Computed values

Task: estimate the LDA result for BiPu2Sb (space group P4/mmm).
Answer: average DOS within approximately ±0.4 eV of the Fermi level 3.799 states/eV per atom, spin polarization around the Fermi energy 93.96 %, largest on-site spin moment 4.835 Bohr magnetons and ΔE_mix vs. Fm-3m PuBi and Fm-3m PuSb 6.654 meV/atom

Q: What does r2SCAN give for Ru substituting for V in MgV2O4 (space group I41/amd) (1 in 8)?
A: The average DOS within approximately ±0.4 eV of the Fermi level is 0.325 states/eV per atom, the spin polarization around the Fermi energy is 10.82 % and the largest on-site spin moment is 1.610 Bohr magnetons.

Q: What does GFN1-xTB (tight binding) give for Pt5Se9Te (space group P3m1)?
A: The average DOS within approximately ±0.4 eV of the Fermi level is 0.321 states/eV per atom.

Task: estimate the PBEsol result for In substituting for Ti (site 1 of 2) in NbWTi2O8 (space group Pmmm) (1 in 6).
Answer: average DOS within approximately ±0.4 eV of the Fermi level 0.491 states/eV per atom

Q: What does r2SCAN+SOC give for Rh substituting for Pt (next to 3 Pt and 3 Te) in mitrofanovite Pt3Te4 (space group R-3m) (16.7% Rh)?
A: The average DOS within approximately ±0.4 eV of the Fermi level is 0.380 states/eV per atom.

Q: What does vdW-DF3-opt1 give for Ag6SnZn6 (space group C2/m)?
A: The average DOS within approximately ±0.4 eV of the Fermi level is 0.278 states/eV per atom.

Q: What does HISS give for GdRhSi (space group Pnma)?
A: The average DOS within approximately ±0.4 eV of the Fermi level is 0.326 states/eV per atom, the spin polarization around the Fermi energy is 7.87 % and the largest on-site spin moment is 7.139 Bohr magnetons.

Q: What does r2SCAN+rVV10 give for Zr4WGe3 (space group I4/mcm)?
A: The average DOS within approximately ±0.4 eV of the Fermi level is 0.524 states/eV per atom.

Task: estimate the PBEsol result for Ge substituting for Si in FeSi2 (space group P4/mmm) (1 in 16).
Answer: average DOS within approximately ±0.4 eV of the Fermi level 0.417 states/eV per atom

Q: What does HSE06 give for a substitutional lead impurity at the tin site in Cu2SnTe3 (space group Cm) (substituted fraction x = 1/5) (remark: doubtful: the average over energy may be far from the value at the Fermi level itself, and can even change the other way)?
A: The average DOS within approximately ±0.4 eV of the Fermi level is 0.092 states/eV per atom.

Task: estimate the PBEsol result for a neutral Zr vacancy in ZrIn3 (space group I4/mmm) (36-atom cell).
Answer: average DOS within approximately ±0.4 eV of the Fermi level 0.411 states/eV per atom

Q: What does r2SCAN give for a substitutional tungsten impurity at the hafnium site (site 3 of 4) in Hf4N8Nb3Ta (space group Pm) (substituted fraction x = 1/8)?
A: The average DOS within approximately ±0.4 eV of the Fermi level is 0.252 states/eV per atom.

Q: What does HSE06 give for AuHfPtZr (space group P4mm)?
A: The average DOS within approximately ±0.4 eV of the Fermi level is 0.527 states/eV per atom, the Voigt–Reuss–Hill shear modulus is 68.67 GPa, the Young's modulus E in the Hill approximation is 179.3 GPa, the C11 is 216.1 GPa, the C12 is 124.1 GPa and the C13 is 120.3 GPa.

Task: estimate the AM05 result for a substitutional tellurium impurity at the selenium site (next to 3 Ba and 3 La) in BaLa2Se3 (space group P-3m1) (substituted fraction x = 1/12).
Answer: average DOS within approximately ±0.4 eV of the Fermi level 0.454 states/eV per atom

Q: What does r2SCAN+rVV10 give for a neutral vacant magnesium site in LaMg2Zn4 (space group I4/mmm) (supercell of 28 atoms)?
A: The average DOS within approximately ±0.4 eV of the Fermi level is 0.422 states/eV per atom.

Task: estimate the r2SCAN+D3(BJ)-ATM+SOC result for CuSe4Ta4Te4 (space group I-4m2).
Answer: average DOS within approximately ±0.4 eV of the Fermi level 0.657 states/eV per atom